First-principles data

AlN(0001), with three F for every four top Al atoms, surface Al atom (bonded to 3 N and F; 1.8 Å below the adsorbate-free surface's top heavy atom; one of 2 alike) beside reacted HBr (split into Br (on Al) and H (on F)), coverage 1.00 per nm²; r2SCAN on r2SCAN+rVV10 geometries (remark: the slab has an unscreened polarization field; other products may be lower); net Bader charge of the aluminum atom in the ground state 2.42 e; QTAIM charge of Al in the presence of the core hole, including the hole's charge 2.66 e; spread of the Al 2p3/2 initial-state shifts across like atoms (highest minus lowest) 0.07 eV